First-principles data

Compound & Symmetry & Theory & Remark & Result \\
\hline
Cu2NiSc8 & C2/m & r²SCAN & - & plasma frequency 1.34 eV; rms Fermi velocity 1.59 ×10⁵ m/s; resistivity times mean free path 47.7 ×10⁻¹⁶ Ω m²; lowest plasma frequency 1.16 eV; highest plasma frequency 1.42 eV; resistivity times mean free path along best axis 40.9 ×10⁻¹⁶ Ω m² \\
Ru2SrRbO8 & C2/m & HSE06 & - & sizes of the largest moments within atomic spheres (Ru) 0.61 μB; sizes of the largest moments within atomic spheres (O) 0.16 μB \\
SrTmInBr6 & P-31c & HSE06 & 4f levels left out & theoretical band gap 3.9 eV \\
PtV2C & P6_3/mmc & r²SCAN & - & volume 12 Å³ per atom \\
Al6NbZr & P4/mmm & r²SCAN & - & interband ε2 (0.5 eV) 32; interband ε2 (0.75 eV) 24; interband ε2 (1 eV) 18; interband ε2 (1.25 eV) 15; interband ε2 (1.5 eV) 21; interband ε2 (2 eV) 21 \\
SnY4GeN2 & P-6m2 & r²SCAN & - & colour CIELAB (L*) 78; colour CIELAB (a*) -1; colour CIELAB (b*) 0.00; colour CIELAB (C*) 1 \\
AuFe2O & Ima2 & r²SCAN & - & mean Bader charge (Fe) 1.02 e; mean Bader charge (Au) -0.75 e; mean Bader charge (O) -1.29 e \\
AuBiSe & P3m1 & r²SCAN+rVV10 & - & permittivity at 633 nm (ε1) -22; permittivity at 633 nm (ε2) 39 \\
CaCo2GeC & Cmcm & r²SCAN & - & quadrupole coupling size (Co) 58.9 MHz; highest NQR line (Co) 12.4 MHz; field gradient Vzz (Ge) 6.77 ×10²¹ V/m²; field gradient's asymmetry (Ge) 0.17; quadrupole coupling size (Ge) 32.1 MHz; highest NQR line (Ge) 5.34 MHz \\
GaMgLa2S5 & Cmc2_1 & HSE06 & - & theoretical band gap 0.0 eV \\
ordered Sr2.5Ca0.5Bi2 & C2/m & r²SCAN+rVV10 & - & absorption of a small sphere in water (400 to 700 nm) 9.6 μm²/μm³; absorption of a small sphere in water (700 to 1350 nm) 1.5 μm²/μm³ \\
LiNiN & Pmc21 & r²SCAN & - & distance to the next valence band of its spin 0.47 eV \\